DFT results

At the DFT-r2SCAN level, ScPd$_6$Zn$_5$ [Cmmm] shows a states at the Fermi level of 0.28 per eV per atom.
At the DFT-r2SCAN level, Y3Ir3Zn [Cmcm] shows a resistivity times mean free path along worst axis of 33.0 ×10⁻¹⁶ Ω m².
At the r²SCAN+rVV10 level, C$_7$H$_2$BrF$_4$NO [P-1] shows a nearest neighbours (H–O) of 0.99 Å, a nearest neighbours (C–H) of 1.09 Å, a nearest neighbours (C–N) of 1.28 Å, a nearest neighbours (C–F) of 1.33 Å, a nearest neighbours (C–C) of 1.38 Å and a nearest neighbours (C–Br) of 1.86 Å.
At the DFT-r2SCAN level, MgCdS$_2$ [Pna2$_1$] shows a shear modulus of 18.8 GPa, a Young's modulus of 51.0 GPa, a Poisson ratio of 0.36, a density of 3.48 g/cm³, a hydrostatic bulk modulus of 60.0 GPa and a universal anisotropy index of 0.11.
At the DFT-r2SCAN level, U$_3$Au$_3$Sn$_4$ [I-43d] shows an electrons per atom (filled shells, Sn 5s) of 1.4, a band centre from the Fermi level (filled shells, Sn 5s) of -7.27 eV, an electrons per atom (filled shells, Sn 5p) of 2.7 and a band centre from the Fermi level (filled shells, Sn 5p) of -2.49 eV.
According to DFT-r2SCAN, ScMgPd2 [P4/mmm] has a shear modulus of 37.4 GPa, a Young's modulus of 101 GPa, a Poisson ratio of 0.35, a density of 6.94 g/cm³, a hydrostatic bulk modulus of 109 GPa and a universal anisotropy index of 0.77.
At the DFT-r2SCAN level, IrGeP [Pmn2$_1$] shows a bulk over shear modulus of 1.44, a longitudinal sound speed of 5.86 km/s, a transverse sound speed of 3.51 km/s, a mean sound speed of 3.89 km/s, a Debye temperature of 460 K and a minimum lattice thermal conductivity of 1.1 W/(m K).
At the DFT-r2SCAN level, Ag3CrO4Cl [P4/nmm] shows an electrons per atom (filled shells, O 2p) of 4.8 and a band centre from the valence band top (filled shells, O 2p) of -3.73 eV.
At the DFT-r2SCAN level, Ba$_3$In$_2$(PO$_4$)$_4$ [P2$_1$/c] shows a gap slope with pressure of 84.3 meV/GPa, a calculated gap slope with log volume of -4.42 eV, a calculated least direct gap slope with log volume of -4.42 eV and a hydrostatic bulk modulus of 52.5 GPa.
At the r²SCAN+rVV10 level, C8H18BBr2NO2 [P-1] shows a mean Bader basin volume (C) of 8.6 Å³, a mean Bader basin volume (H) of 6.5 Å³, a mean Bader basin volume (B) of 2.9 Å³, a mean Bader basin volume (O) of 14.9 Å³, a mean Bader basin volume (N) of 8.3 Å³ and a mean Bader basin volume (Br) of 36.8 Å³.
According to DFT-r2SCAN, EuTiO3Br [C2/m] has a site moments (Eu) of 5.94 μB and a site moments (Br) of -0.06 μB.
At the r²SCAN+rVV10 level, Ba6Bi2IBr3 [C2/m] shows a quadrupole coupling size (I) of 96.0 MHz and a highest NQR line (I) of 26.6 MHz.
According to DFT-r2SCAN, Sr2PdAuAl4 [Amm2] has a colour CIELAB (L*) of 73, a colour CIELAB (a*) of 6, a colour CIELAB (b*) of 0.00 and a colour CIELAB (C*) of 6.
According to r²SCAN+U, Cs3MnO4 [Imm2] has an effective density of valence states at 300 K of 8.1e+20 per cm³, a distance to the next valence band of its spin of 0.00 eV and a distance to the valence top of the other spin of 1.19 eV.
At the DFT-r2SCAN level, the 119Sn Mössbauer spectrum of Pd$_{12}$AgSn$_3$ [P4/mmm] shows a mean isomer shift against CaSnO3 or SnO2 of 1.63 mm/s.
According to DFT-r2SCAN, the 121Sb Mössbauer spectrum of LaCuSbO [P4/nmm] has an isomer shift against InSb (Sb) of 0.85 mm/s, a quadrupole coupling (Sb) of 9.01 mm/s, a field gradient Vzz (Sb) of -20.6 ×10²¹ V/m² and a field gradient's asymmetry (Sb) of 0.00.
According to DFT-r2SCAN, Mn$_2$Pd$_3$Sb [P-3m1] has a formation energy of -0.46 eV per atom.
At the DFT-r2SCAN level, Cu$_2$Zn [Cmmm] shows a states at the Fermi level of 0.26 per eV per atom.
According to r²SCAN+rVV10, BaAg3Sb2 [P-3m1] has a volume of 25.6 Å³ per atom.
At the DFT-r2SCAN level, LaRhGeSi [P2$_1$/m] shows a resistivity times mean free path along worst axis of 27.1 ×10⁻¹⁶ Ω m².
According to r²SCAN+U+rVV10, CuUBr$_6$ [C2] has a formation energy of -1.21 eV per atom.
At the DFT-r2SCAN level, Li$_2$Ba$_2$Cd [Immm] shows a nearest neighbours (Li–Li) of 2.82 Å, a nearest neighbours (Li–Cd) of 3.03 Å and a nearest neighbours (Li–Ba) of 3.66 Å.
At the r²SCAN+rVV10 level, MgCd$_2$MnTe$_4$ [Pmm2] shows a sizes of spin moments (with spin-orbit coupling, Mn) of 4.37 μB.
At the DFT-r2SCAN level, Co8Ir [I4/mmm] shows a states at the Fermi level per eV per atom of its element (Co 3d) of 0.63 and a states at the Fermi level per eV per atom of its element (Ir 5d) of 0.55.